First-principles data

## Ta4GaInC2 [P-6m2, hexagonal]
PET-OMat-S (machine-learned potential) results
frequency of the lowest Γ-point optical mode (negative values denote imaginary frequencies): 55.41 1/cm

## TaFeCoSi [F-43m]
PBEsol results
Debye temperature derived from elastic moduli: 403.6 K

## YPt2Zn3 [Imm2, orthorhombic]
MACE-MPA-0 (machine-learned potential) results
cell volume per atom: 17.2 Å³/atom

## MgAgCl3 [P-31m, trigonal], +2.4% (11-20) biaxial strain, out-of-plane dimension fixed
r2SCAN results
static k value: 7.0

## GaAlN2 [R3m, rhombohedral], ε_biax = +1% in the (10-10) plane
RS-DDH+SOC results
calculated band-gap energy: 4.08 eV

## Sc2Zn [I4/mmm]
PBEsol results
frequency of the lowest Γ-point optical mode (negative values denote imaginary frequencies): 161.4 1/cm
basal-plane ρe-ph at 300 K: 88.08 μΩ-cm
phonon-limited resistivity along the c axis at 300 K: 71.14 μΩ-cm
electron-phonon coupling parameter: 0.448
conduction-electron mean free path at 300 K: 2.201 nm

## KLaS2 [R-3m, rhombohedral], -1.5% [1-100] uniaxial strain
PBEsol results
frequency of the lowest Γ-point optical mode (negative values denote imaginary frequencies): 94.53 1/cm
mean high-frequency relative permittivity: 4.879
isotropically averaged refractive index n(λ → ∞): 2.209

## InGaNAs [Pmc21, orthorhombic]
PET-OMat-S (machine-learned potential) results
cell volume per atom: 19.4 Å³/atom

## Cu2AlBiO6 [R3, rhombohedral]
MACE-MPA-0 (machine-learned potential) results
E_f: -1.31 eV per atom

## chalcopyrite CdSnAs2 [I-42d, tetragonal]
r2SCAN results
lattice parameter a: 6.144 Å
c: 12.03 Å
volumetric mass density: 5.574 g/cc
mean nearest-neighbor separation: 2.634 Å
experiment: a = 6.084, c = 11.916 Å (chalcopyrite), density 5.72 g/cm³ (chalcopyrite)

## Pb4Cu2SeTe5 [P3m1]
PET-OMat-S (machine-learned potential) results
cell volume per atom: 29.0 Å³/atom

## Ru7Rh2 [P-31m, trigonal]
AM05 results
cell volume per atom: 13.3 Å³/atom